compound  symmetry  system  functional  remark  E_vac − EF [eV]
Nb2WS4Se2  -  P atom occupying a Se lattice site in a sheet, 1-in-8 replacement  HSE06  doubtful  6.15
SrCo2Ga5 (100)  Immm  7.9 Å thick  HSE12  -  4.16
Hf2Mo2C3  C2/m  (110) surface, 9.0 Å film  HSE06  -  2.82
YbAl2Ge2  -  (0001) surface slab, approximately 14 Å thick, with In on the outermost Al sites  PBEsol  doubtful  3.88
BaMg (101)  P4/mmm  12.1 Å thick  HSE12s  -  2.48
AgAs2 (001)  P21/c  7.7 Å thick  rev-vdW-DF2  -  4.77
ScHfSn (100)  P4/nmm  10.5 Å thick  HSE06  -  3.79
Li2NbVSe4 (11-20)  P-6m2  6.8 Å thick  PBEsol  -  4.40